Computed values

Crystal, Space group, Functional, Result
tetragonal Mn2Ga3, "I4/mmm, tetragonal", "PBEsol+DMFT at 600 K with a fixed double counting, paramagnetic", paramagnet's gap by DMFT 0.0 eV; largest instantaneous local moment along one axis by DMFT 3.22 μB; paramagnet's largest lasting local moment along one axis by DMFT 2.92 μB
monoclinic CoAsP, "P2_1/c, monoclinic", "PBEsol+DMFT at 600 K with a fixed double counting, paramagnetic", paramagnet's gap by DMFT 0.4 eV; instantaneous local moment by DMFT 1.342 μB; lasting local moment by DMFT 0.00 μB